First-principles data

At the HSE06 hybrid DFT level, GeLaS3 (space group P2_1/c, no. 14) shows a calculated band gap of 2.86 eV.
At the HSE06 hybrid DFT level, a neutral sulfur vacancy (VS) in wurtz-stannite CdGeLi2S4 shows a change of the net moment by a vacancy of 0.00 μB.
According to DFT (PBEsol), Cd3Cs2Te4 (space group Ibam, no. 72) has a mean surface energy of the equilibrium shape of 0.22 J/m², a flatness of the equilibrium shape of 1.4, an elongation of the equilibrium shape of 1.19, a sphericity of the equilibrium shape of 0.90 and a formation energy of a 5 nm particle of -0.621 eV per atom.
In the lab, Nb5Si3 (I4/mcm) shows a density of 7.16 g/cm³. According to r2SCAN meta-GGA, Nb5Si3 (space group I4/mcm) has a density of 7.13 g/cm³, an energy above competing phases of 44 meV/atom, a cohesive energy of 6.46 eV/atom and a states at Fermi level of 0.47 per eV per atom.
At the r2SCAN meta-GGA level, the Al2SiTe (001) surface (space group C2/m, no. 12) shows an ionization energy of 4.51 eV.
At the r2SCAN meta-GGA level, O7Rb2Te3 (space group P-1, no. 2) shows a net magnetic moment of 0.00 μB/atom.
According to r2SCAN meta-GGA, NbNiO6Sr2 (space group I4/m, no. 87) has a density of 5.86 g/cm³, an energy above competing phases of 5 meV/atom, a cohesive energy of 5.86 eV/atom and a states at Fermi level of 0.10 per eV per atom.
At the HSE06 hybrid DFT level, Sr3Hf2O7 (space group Ccce) shows a calculated least direct gap of 5.79 eV.
At the r2SCAN meta-GGA level, As2CdGeNa (space group P-1, no. 2) shows a static permittivity that screens a point charge of 17.6.
According to r2SCAN meta-GGA, a boron interstitial (B_i) in TaW (space group Fd-3m, no. 227) has a volume that one added B atom takes up of 10.0 Å³ and a change of the cell's net moment with one B atom added of 0.00 μB.
At the r2SCANh level, Ag16Ga15S24Te8Y (space group P1, no. 1) shows a calculated band gap of 1.99 eV.
According to r2SCANh, AlO32Se7Te8 (space group P1, no. 1) has a formation energy of -0.95 eV/atom.